Calculated properties

Calculations on a Cl atom (in Cl3Ti; bonded to Ti; accepting 2 H bonds from O) of the adsorbed product of the step O-H* + TiCl4 → O-TiCl3* + HCl on hydroxylated rutile SnO2(110) with 4.7 terminal and 4.7 bridging OH per nm² (adsorbed at an areal density of 0.78/nm²) with r2SCAN+rVV10 (remark: the product may have lower forms) yield a chlorine–titanium bond length of 2.33 Å, a smallest hydrogen–acceptor separation in hydrogen bonds donated to this atom by oxygen of 2.16 Å and a vertical position with respect to the top non-H surface atom prior to adsorption of 1.8 Å. Calculations on a Cl atom (bonded to Ti of the surface; one of 3 alike) of reacted WCl6 (split into Cl3W (on Si and Ti) and 3 × Cl (on Ti)) on bare C54-phase TiSi2(001) (adsorbed at an areal density of 0.64/nm²) with r2SCAN+rVV10 (remark: the thin slab distorts; the surface is metastable, as it has a lower form; other products may be lower) yield a Cl(adsorbate)-Ti(surface) bond distance of 2.25 Å and a vertical position with respect to the top non-H surface atom prior to adsorption of 2.4 Å. Calculations on a Cl atom (in Cl2Ti; bonded to Ti, and to 2 Ta of the surface; one of 2 alike) of the adsorbed product of the step TiCl3* → TiCl2* + Cl* (earlier: TiCl4 dissociates at its bond to Cl) on bare Ta(110) (coverage 0.81 per nm²) with r2SCAN+rVV10 (remark: may be in another magnetic state; the product may have lower forms) yield a chlorine–titanium bond length of 2.41 Å, a shortest adsorbate–surface Cl–Ta distance of 2.65 Å, a longest Cl–Ta bond length to the surface of 2.70 Å and a vertical position with respect to the top non-H surface atom prior to adsorption of 2.4 Å. Calculations on a Cl atom (bonded to Ti, and to 2 Hf of the surface) of intact adsorbed TiCl4 on bare monoclinic HfO2(001) (coverage 0.95 per nm²) with r2SCAN+rVV10 (remark: the surface is metastable, as it has a lower form; at best metastable, as a reacted form is lower) yield a chlorine–titanium bond length of 2.51 Å, a shortest adsorbate–surface Cl–Hf distance of 2.71 Å, a longest Cl–Hf bond length to the surface of 2.78 Å and a vertical position with respect to the top non-H surface atom prior to adsorption of 1.1 Å.